First-principles data

DFT (r2SCAN) predicts that monoclinic YbRb3F6 (P21/c) has a magnetic moment of 0.10 μB/atom.
DFT (r2SCAN) predicts that tetragonal Al2Ni9Mg (P4/mmm) has a magnetic moment of 0.27 μB/atom.
DFT (r2SCAN) gives orthorhombic InCa7N4 (Pbam) a magnetic moment of 0.00 μB/atom.
DFT (r2SCAN) predicts that triclinic Mn13Si2 (P-1) has a magnetic moment of 0.00 μB/atom.
DFT (r2SCAN) predicts that tetragonal Rh4LaBa2Sb3 (P-4m2) has a magnetic moment of 0.06 μB/atom.
r2SCAN+U+rVV10 predicts that tetragonal CoRaCl4 (I41/amd) has a magnetic moment of 0.00 μB/atom.
r2SCAN+U gives triclinic Ta2NiTe2O10 (P-1) a magnetic moment of 0.00 μB/atom.
r2SCAN+U+rVV10 gives trigonal MoNaCsBr6 (P312) a magnetic moment of 0.22 μB/atom.
DFT (r2SCAN) predicts that monoclinic Sn4Co4La3 (C2/m) has a magnetic moment of 0.00 μB/atom.
DFT (r2SCAN) predicts that rhombohedral NpHgPb2O6 (R3) has a magnetic moment of 0.00 μB/atom.
DFT (r2SCAN) predicts that hexagonal In2CoTi6 (P-62m) has a magnetic moment of 0.00 μB/atom.
DFT (r2SCAN) predicts that NiAs-type titanium monoantimonide has a magnetic moment of 0.00 μB/atom.
DFT (r2SCAN) gives monoclinic MgSc3N (P21/m) a magnetic moment of 0.00 μB/atom.
DFT (r2SCAN) gives rhombohedral Zn6Pu2Pa (R-3m) a magnetic moment of 1.38 μB/atom.
r2SCAN+U gives monoclinic MgCuSrF6 (C2/c) a magnetic moment of 0.11 μB/atom.
DFT (r2SCAN) predicts that TaMn2Pt (P4/mmm) has a magnetic moment of 1.23 μB/atom.